First-principles data

- aminated monoclinic HfO2(001) with 3.8 × 10¹⁴ cm⁻² bridging NH2 and 3.8 × 10¹⁴ cm⁻² bridging OH, surface Hf atom (bonded to 6 O, and to F of the adsorbate; 1.6 Å below the adsorbate-free surface's top heavy atom) beside reacted HF (split into F (on Hf) and H (on N)), areal coverage of 0.95 per square nanometer: PBEsol ΔSCF on r2SCAN+rVV10 geometries (remark: its lab check passed, but had no case like this; the surface is metastable, as it has a lower form; its calibration, in a metal, may not carry over; other products may be lower; less sure for a transition metal in a compound) Hf 4f7/2 binding energy (referenced to the vacuum level of the adsorbate-free surface, calibrated to one measured line) 20.65 eV
- initially bare Ge(100), with buckled dimers (p(2×2)), then modified (added Cl: 9.4 per nm²), recoil ejection of GeCl3 from the surface, kick along the outward normal to the group GeCl3 as a whole, which has 1 Ge-Ge bond to the surface and whose Ge lies 1.39 Å below the highest atom, 1.28 nm² cell at 0 K: r2SCAN molecular dynamics (remark: not checked against measurements; may be off, as the trajectory didn't conserve energy well) outward E_kin of GeCl3 after escape (estimate for 2.729 eV recoil) 0.07 eV